Calculated properties

Crystal & System & Functional & Remark & Log10 of the rate constant in cm³ molecule⁻¹ s⁻¹ (100 °C, high-pressure limit) & Log10 of the rate constant in cm³ molecule⁻¹ s⁻¹ (200 °C, high-pressure limit) & Log10 of the rate constant in cm³ molecule⁻¹ s⁻¹ (300 °C, high-pressure limit) & Log10 of the rate constant in cm³ molecule⁻¹ s⁻¹ (400 °C, high-pressure limit) \\
\hline
gas-phase reaction Ru(chd)(CO)2 + SiH3NHSiH3 → RuH(N(SiH3)2)(chd)(CO)2 & second reactant: a molecular model of an imide bridge; surface modeled: silicon nitride; chd: 1,3-cyclohexadiene & transition-state theory with Eckart tunneling on PBE0-D3(BJ)//ωB97X-D3(BJ) & not checked against measurements; part of the path wasn't followed, so the barrier may be higher & -24.9 & -23.1 & -21.9 & -21.0 \\
the gas-phase silylation MoOF4 + SiH4 → MoO(SiH3)F3 + HF & - & transition-state theory with Eckart tunneling on ωB97M-V//ωB97X-D3(BJ) (ωB97X-V for some structures) & not checked against measurements & -38.9 & -33.4 & -29.7 & -27.0 \\
insertion reaction Al(CH$_3$)$_2$Cl + SiH$_2$ → Al(SiH$_2$Cl)(CH$_3$)$_2$ in the gas phase & - & transition-state theory with Eckart tunneling on PW6B95-D3(BJ)//ωB97X-D3(BJ) & the same calculation in ωB97M-V missed its lab check on rates; in ωB97M-V at 300 °C it's limited by collisions, so only an upper bound; overstated, as the saddle lies below the reactants; may be far slower at low pressure & -9.3 & -9.3 & -9.2 & -9.2 \\
gas-phase proton-transfer reaction SiHCl$_3$ + H$_2$O$_2$ → SiCl$_3$OOH + H$_2$ & - & transition-state theory with Eckart tunneling on CCSD(T)//ωB97X-D3(BJ) & the same calculation in ωB97M-V missed its lab check on rates & -34.5 & -30.4 & -27.6 & -25.5 \\